Simulation summary

harmonic transition-state theory on rev-vdW-DF2 predicts that the reaction Ru(Me-amd)2(CO)2* → Ru(Me-amd)(CO)2* + Me-amd* on Ru(0001) precovered with 15.7 Zn per nm² (1.59 nm² cell, Me-amd: N,N'-dimethylacetamidinate) (remark: this method missed its lab check on clean surfaces' barriers; DFT didn't follow the whole path; may be too fast, as any rise to the separated fragments isn't counted) has a lg(k_fwd/s⁻¹) at 200 °C of 4.5, a lg(k_fwd/s⁻¹) at 300 °C of 5.5, a lg(k_fwd/s⁻¹) at 400 °C of 6.1 and a log10 of the reaction probability per incident gas molecule at 300 °C of -8.6.

harmonic transition-state theory on optB88-vdW//rev-vdW-DF2 predicts that NH3* → NH2* + H* on Mo(321) precovered with 7.2 Br/nm² (slab area 1.11 × 10⁻¹⁴ cm² per cell) (remark: the same calculation in rev-vdW-DF2 missed its lab check on clean surfaces' barriers) has a lg(k_fwd/s⁻¹) at 200 °C of 4.2, a lg(k_fwd/s⁻¹) at 300 °C of 5.7, a lg(k_fwd/s⁻¹) at 400 °C of 6.7 and a log₁₀(k_−1/s⁻¹), reverse step, per site with θ = 1 for each reacting adsorbate, T = 300 °C of -2.4.